r²SCAN+rVV10 gives the (001) surface of K6ZnBi5 in Pmmn (ending in 2 Bi over K) a work function of 2.54 eV.
r2SCAN gives the (111) Ga2CuTi surface in P4/mmm (top layer Ga2CuTi, then Ga2CuTi) a work function of 4.35 eV.
r2SCAN gives the (011) V2NbB4 surface in Immm (top layer B, then B and V) a work function of 4.70 eV.
r²SCAN+rVV10 gives the (001) surface of Tb6CoTe2 in Pmc21 (ending in Tb over Tb and Tb) a work function of 3.35 eV.
r2SCAN predicts that the (211) Cu2YO4 surface in I41/a (top layer O, then YO2) has a work function of 5.06 eV.
r2SCAN predicts that the (110) V2B3 surface in Cmcm (top layer V, then V and B) has a work function of 4.31 eV.
r2SCAN predicts that the (101) surface of LaFe2Ge2 in I4/mmm (ending in Ge over Fe) has a work function of 4.34 eV.
r2SCAN predicts that the (001) ScCuAs2O7 surface in C2 (top layer half a layer of O, then As) has a work function of 6.85 eV.
r2SCAN gives the (0001) InCuLu surface in P-62m (top layer Cu2In3, then Lu3Cu) a work function of 4.35 eV.
r2SCAN predicts that the (110) ZrHf2N surface in Cmmm (top layer half a layer of Zr, then Hf) has a work function of 3.67 eV.
r2SCAN gives the (101) surface of MgAl2 in I41/amd (ending in Mg over Al, Mg and Al) a work function of 3.76 eV.
r2SCAN gives the (100) NiTaB2 surface in Pnma (top layer Ta, then B) a work function of 4.08 eV.
r2SCAN gives the (112) Pt3RhNb4 surface in C2/m (top layer Pt3RhNb4, then Pt3RhNb4) a work function of 4.72 eV.
r2SCAN gives the (001) surface plane of Ba2LaCu3O7 (La-123) in Pmmm (top layer Cu, then 2 O) a work function of 5.94 eV.
r2SCAN gives the (101) β′-RuNb surface (top layer RuNb, then RuNb) a work function of 4.30 eV.
r2SCAN predicts that the (010) AlCr4B6 MAB phase surface (top layer half a layer of Al, then Cr) has a work function of 3.96 eV.